Calculated properties

With DFT-r2SCAN, we obtain for a Ga atom (neighbours O at 1.88, 1.91, 1.96 and 2.04 Å; H at 1.71 Å; nearest metal Ga at 2.89 Å; 1.71 Å from the defect) at an O vacancy holding one H (charge 0; as H on metal; the missing O was bonded to 3 Ga; nearest metals Ga at 1.7 Å, Ga at 1.9 Å, Ga at 2.1 Å, Ga at 3.4 Å and Ga at 3.5 Å) in a-GaZnO (Ga:Zn = 5:1) (remark: a learned potential made the glass; it may ionize in a larger cell; this form is never the stable one in HSE06) a s-channel spin population in the atom's projector augmented-wave sphere of 0.038 electrons, a l = 1 projected spin population in the atom's PAW augmentation sphere of 0.047 electrons and a d contribution to the atomic spin moment inside the PAW sphere of 0.011 electrons.

With HSE06 on r2SCAN geometries, we obtain for a Zn atom (neighbours O at 1.95, 1.95, 2.03 and 2.06 Å; nearest metal Ga at 2.72 Å; 4.51 Å from the defect) at interstitial H (charge 0; as H on metal; nearest metals Zn at 1.7 Å, Zn at 1.8 Å, Zn at 3.0 Å, Zn at 3.2 Å and Zn at 3.3 Å) in a-GaZnO (Ga:Zn = 1:5) (remark: a learned potential made the glass; this form is never the stable one in HSE06) a s-channel spin population in the atom's projector augmented-wave sphere of -0.001 electrons, a l = 1 projected spin population in the atom's PAW augmentation sphere of -0.001 electrons and a d contribution to the atomic spin moment inside the PAW sphere of 0.002 electrons.

With LAK on r2SCAN geometries, we obtain for an In atom (neighbours O at 2.10, 2.10, 2.13 and 2.14 Å; H at 2.06 Å; nearest metal Zn at 3.05 Å; 2.06 Å from the defect) at interstitial H (charge 0; as H on metal; nearest metals Zn at 1.8 Å, In at 2.1 Å, In at 2.7 Å, Ga at 3.2 Å and In at 3.5 Å) in a-InGaZnO4 (cooling rate 270 K/ps) (remark: a learned potential made the glass; the structure isn't a minimum in HSE06; this form is never the stable one in HSE06) a s-channel spin population in the atom's projector augmented-wave sphere of -0.008 electrons, a l = 1 projected spin population in the atom's PAW augmentation sphere of 0.006 electrons and a d contribution to the atomic spin moment inside the PAW sphere of 0.017 electrons.

With HSE06 on r2SCAN geometries, we obtain for an O atom (neighbours Zn at 1.95 Å (which has 4 O), In at 2.04 Å (4 O), In at 2.11 Å (6 O); 3.3 Å from the defect) at an O vacancy (charge +1; the missing O was bonded to 2 In and 1 Ga; nearest metals Ga at 1.8 Å, In at 2.0 Å, In at 2.9 Å, In at 3.3 Å and Zn at 3.3 Å) in amorphous mixed oxide of indium, gallium and zinc in the atomic proportions 3:1:1 (remark: a learned potential made the glass; this form is never the stable one in HSE06) a s-channel spin population in the atom's projector augmented-wave sphere of 0.005 electrons and a l = 1 projected spin population in the atom's PAW augmentation sphere of 0.042 electrons.

Calculations on an In atom (neighbours O at 2.07, 2.09, 2.09, 2.30 and 2.37 Å; nearest metal Zn at 2.87 Å; 4.83 Å from the defect) at an O vacancy (charge +1; the missing O was bonded to 3 In and 1 Zn; nearest metals Zn at 1.7 Å, In at 2.1 Å, In at 2.4 Å, In at 2.7 Å and In at 3.4 Å) in amorphous In-Ga-Zn oxide (In:Ga:Zn = 3:1:2) with HSE06 on r2SCAN geometries (remark: a learned potential made the glass; it may ionize in a larger cell; this form is never the stable one in HSE06) yield a s-channel spin population in the atom's projector augmented-wave sphere of 0.005 electrons, a l = 1 projected spin population in the atom's PAW augmentation sphere of 0.001 electrons and a d contribution to the atomic spin moment inside the PAW sphere of 0.000 electrons.

With DFT-r2SCAN, we obtain for an O atom (neighbours Ga at 1.90 Å (which has 4 O), Ga at 1.91 Å (3 O), Zn at 2.05 Å (4 O), Zn at 2.30 Å (5 O); 2.41 Å from the defect) at an O vacancy (charge +1; the missing O was bonded to 2 Ga and 1 Zn; nearest metals Ga at 1.6 Å, Ga at 1.8 Å, Zn at 2.5 Å, Ga at 3.0 Å and Zn at 3.3 Å) in a-GaZnO (Ga:Zn = 1:1) (remark: a learned potential made the glass; this form is never the stable one in HSE06) a s-channel spin population in the atom's projector augmented-wave sphere of 0.008 electrons and a l = 1 projected spin population in the atom's PAW augmentation sphere of 0.049 electrons.

Calculations on a Zn atom (neighbours O at 1.92, 1.94 and 1.98 Å; H at 1.68 Å; nearest metal Zn at 2.80 Å; 1.68 Å from the defect) at an O vacancy holding two H (charge +1; as two H on metals; the missing O was bonded to 1 In and 3 Zn; nearest metals Zn at 1.9 Å, Zn at 2.1 Å, Zn at 2.2 Å, In at 2.4 Å and Zn at 3.0 Å) in amorphous In-Zn oxide (In:Zn = 1:3) with HSE06 on r2SCAN geometries (remark: a learned potential made the glass; the structure isn't a minimum in HSE06; this form is never the stable one in HSE06) yield a s-channel spin population in the atom's projector augmented-wave sphere of -0.001 electrons, a l = 1 projected spin population in the atom's PAW augmentation sphere of 0.024 electrons and a d contribution to the atomic spin moment inside the PAW sphere of 0.044 electrons.

With DFT-r2SCAN, we obtain for a Ga atom (neighbours O at 1.81, 1.86 and 1.87 Å; nearest metal Ga at 2.88 Å; 1.53 Å from the defect) with the most spin in its sphere at an O vacancy (charge +1; the missing O was bonded to 2 Ga and 1 Zn; nearest metals Ga at 1.5 Å, Ga at 1.8 Å, Zn at 2.0 Å, In at 3.2 Å and Zn at 3.2 Å) in amorphous mixed oxide of indium, gallium and zinc in the atomic proportions 1:1:2 (remark: a learned potential made the glass; the structure isn't a minimum in HSE06; this form is never the stable one in HSE06) a s-channel spin population in the atom's projector augmented-wave sphere of 0.062 electrons, a l = 1 projected spin population in the atom's PAW augmentation sphere of 0.102 electrons and a d contribution to the atomic spin moment inside the PAW sphere of 0.010 electrons.